Calculated properties

We ran HSE06 on r²SCAN geometries on the O atom (of those within 4 Å) whose 1s level changes most at an O vacancy holding two H (charge 0) in amorphous oxide with a metal composition of In:Ga:Zn = 1:1:2 (remark: such values missed their lab check; a learned potential made the glass; some sites include a lasting rearrangement of the glass) and found that its absolute value of C_Q(¹⁷O), averaged over 8 sites is 2.77 MHz, its smallest magnitude of C_Q = e²qQ/h for ¹⁷O among 8 sites is 1.18 MHz, its largest absolute ¹⁷O quadrupole coupling constant C_Q among 8 sites is 5.46 MHz and its 1σ spread in the magnitude of C_Q(¹⁷O) across 8 sites is 1.48 MHz.

When the reaction Al(CH3)3* → Al(CH3)2* + CH3* on Mo(110) precovered with 8.0 Cl per nm² (1.12 nm² cell) is calculated with optB88-vdW//rev-vdW-DF2 (remark: the same calculation in rev-vdW-DF2 missed its lab check on clean surfaces' barriers; the saddle has no imaginary mode on a rigid slab; the layer rearranges into a higher form than its reference, and a lower one may exist), the activation energy from the adsorbed reactant is 1.03 eV and the transition-state level on the energy profile, with the gas-phase reactant as zero is 0.38 eV.

We ran r²SCAN on a Ga atom (bonded to 4 O; 3.25 Å from the defect) (the 3rd highest in shift of 3 such) at interstitial H (charge -1; as a hydroxyl; nearest metals Ga at 2.4 Å, Zn at 2.4 Å, In at 2.7 Å, Ga at 3.0 Å and Ga at 3.0 Å) in amorphous oxide with a metal composition of In:Ga:Zn = 1:3:2 (remark: not checked against measurements; a learned potential made the glass; metals trap two of the electrons, and in HSE06 such forms are almost never as stable as charge +1; without the cell's charged background, about 0.2 eV higher per unit of positive charge; with the core hole its sign may differ) and found that its Ga 1s binding energy shift in the initial-state approximation, relative to the Ga mean in the pristine film is -0.05 eV and its Ga 1s binding energy shift without final-state effects, relative to the same atom in the absence of the defect is -0.19 eV.

When a vacancy of Ge next to interstitial O in diamond-cubic Ge in Fd-3m (net spin 0 μB at charge 0 and 1 μB at charge -1) is calculated with DD-r²SCAN (remark: from an extrapolated curve; such barriers missed their lab check, and real ones can be far lower), the classical electron-capture energy barrier from the crossing of the configuration-coordinate curves, initial charge 0 is 0.38 eV and the classical hole trapping barrier from configuration-coordinate potential energy curves, defect charge -1 before capture is 0.09 eV.

We ran rev-vdW-DF2 on subsurface interstitial Cl under the Co/Si-terminated CoSi(100) surface (1.3 Cl atoms/nm², most stable site 2.15 to 4.3 Å deep) (remark: metastable, as a structure with a displaced host atom lies over 1 eV lower) and found that its height of Cl relative to the top atomic plane of the clean surface is -3.29 Å, its nearest-neighbor Cl–Co distance is 1.97 Å, its nearest-neighbor Cl–Si distance is 2.09 Å and its net charge on chlorine (Bader partitioning) is -1.02 e.

When a N–Li defect pair (N(O)–Li(i)) in α-quartz silicon dioxide (net spin 1 μB at charge -1 and 0 μB at charge -2, in a metastable form at charge -1) is calculated with DD-r²SCAN (remark: one charge is never the lowest (negative U); the pair isn't bound at some charges; one vibration describes it poorly; such values missed their lab check), the mean number of phonons emitted (Huang–Rhys factor) on relaxing in charge state -1 from the charge -2 geometry is 35, the effective phonon energy ħΩ in charge state -1, along the -1/-2 configuration coordinate is 61 meV, the mean number of phonons emitted (Huang–Rhys factor) on relaxing in charge state -2 from the charge -1 geometry is 69, the effective phonon energy ħΩ in charge state -2, along the -1/-2 configuration coordinate is 37 meV and the emission bandwidth at 0 K for hole capture by a center of charge -2 is 0.61 eV.

When the aqueous cleavage of the Si-Si bond of SiH(SiH3)2-SiH3 (a cluster model of silicon) by OH⁻ (no further explicit waters, etchant at 1 mol/L, associative path) is calculated with LC-ωPBE-D3(BJ)/SMD//B3LYP-D4 (remark: this method missed its lab check; with so few waters the separated reactants lie too high, so the etchant seems too reactive), the free energy of the product complex with respect to the isolated reactants at 25 °C is -65.6 kJ/mol.

We ran LAK on r²SCAN geometries on an H atom (of a hydroxyl; nearest O at 0.967 and 2.14 Å; its O has Zn at 2.01 Å (which has 5 O), Ga at 2.06 Å (6 O)) at interstitial H (charge -1; as a hydroxyl; nearest metals Zn at 2.5 Å, Ga at 2.5 Å, Zn at 2.5 Å, Ga at 2.7 Å and Zn at 3.0 Å) in amorphous In-Ga-Zn oxide (In:Ga:Zn = 1:3:6) (remark: such values missed their lab check, which had only other elements; a learned potential made the glass; metals trap two of the electrons, and in HSE06 such forms are almost never as stable as charge +1; includes a lasting rearrangement of the glass) and found that its ²H quadrupole coupling constant C_Q is 0.296 MHz and its quadrupole asymmetry parameter η is 0.06.